First-principles data

According to r²SCAN, CoRh2Al8 (space group Immm) has an abs. cross section per particle volume (small sphere in water, 400–700 nm) of 11 μm²/μm³ and an abs. cross section per particle volume (small sphere in water, 700–1350 nm) of 5.8 μm²/μm³.

At the r2SCAN+rVV10 level, Ba2PtBi5 (space group I4mm) shows an abs. cross section per particle volume (small sphere in water, 400–700 nm) of 21 μm²/μm³ and an abs. cross section per particle volume (small sphere in water, 700–1350 nm) of 5.6 μm²/μm³.

According to r²SCAN, Zr2S3 (space group P21/m) has an abs. cross section per particle volume (small sphere in water, 400–700 nm) of 16 μm²/μm³ and an abs. cross section per particle volume (small sphere in water, 700–1350 nm) of 9.9 μm²/μm³.

According to r²SCAN, LaCu2Al (space group R-3m) has an abs. cross section per particle volume (small sphere in water, 400–700 nm) of 25 μm²/μm³ and an abs. cross section per particle volume (small sphere in water, 700–1350 nm) of 4.8 μm²/μm³.

According to r²SCAN, MgWIr2 (space group P4/mmm) has an abs. cross section per particle volume (small sphere in water, 400–700 nm) of 12 μm²/μm³ and an abs. cross section per particle volume (small sphere in water, 700–1350 nm) of 5.0 μm²/μm³.

At the r²SCAN level, ScZn2In (space group Ama2) shows an abs. cross section per particle volume (small sphere in water, 400–700 nm) of 14 μm²/μm³ and an abs. cross section per particle volume (small sphere in water, 700–1350 nm) of 4.5 μm²/μm³.

According to r²SCAN, CaLaRh2In4 (space group Amm2) has an abs. cross section per particle volume (small sphere in water, 400–700 nm) of 16 μm²/μm³ and an abs. cross section per particle volume (small sphere in water, 700–1350 nm) of 6.7 μm²/μm³.

At the r²SCAN level, VRh3Zn2 (space group P4/mmm) shows an abs. cross section per particle volume (small sphere in water, 400–700 nm) of 10 μm²/μm³ and an abs. cross section per particle volume (small sphere in water, 700–1350 nm) of 4.3 μm²/μm³.

According to r²SCAN, Fe6GaGe (space group P4/mmm) has an abs. cross section per particle volume (small sphere in water, 400–700 nm) of 16 μm²/μm³ and an abs. cross section per particle volume (small sphere in water, 700–1350 nm) of 3.9 μm²/μm³.

At the r²SCAN level, Nb12PdGa3 (space group Pmmm) shows an abs. cross section per particle volume (small sphere in water, 400–700 nm) of 11 μm²/μm³ and an abs. cross section per particle volume (small sphere in water, 700–1350 nm) of 3.7 μm²/μm³.

At the r²SCAN level, CuAl (space group C2/m) shows an abs. cross section per particle volume (small sphere in water, 400–700 nm) of 8.2 μm²/μm³ and an abs. cross section per particle volume (small sphere in water, 700–1350 nm) of 3.6 μm²/μm³.

According to r²SCAN, Ba3Ni2Sn7 (space group Cmmm) has an abs. cross section per particle volume (small sphere in water, 400–700 nm) of 17 μm²/μm³ and an abs. cross section per particle volume (small sphere in water, 700–1350 nm) of 6.3 μm²/μm³.

At the r²SCAN level, Nb4GaC3 (space group P63/mmc) shows an abs. cross section per particle volume (small sphere in water, 400–700 nm) of 10 μm²/μm³ and an abs. cross section per particle volume (small sphere in water, 700–1350 nm) of 2.8 μm²/μm³.

According to r²SCAN, Sr3Sn2N2 (space group I4/mmm) has an abs. cross section per particle volume (small sphere in water, 400–700 nm) of 25 μm²/μm³ and an abs. cross section per particle volume (small sphere in water, 700–1350 nm) of 13 μm²/μm³.

According to r²SCAN, Sc4Au3Sn (space group R-3m) has an abs. cross section per particle volume (small sphere in water, 400–700 nm) of 16 μm²/μm³ and an abs. cross section per particle volume (small sphere in water, 700–1350 nm) of 11 μm²/μm³.

At the r²SCAN level, NiCu2 (space group Pnma) shows an abs. cross section per particle volume (small sphere in water, 400–700 nm) of 18 μm²/μm³ and an abs. cross section per particle volume (small sphere in water, 700–1350 nm) of 4.2 μm²/μm³.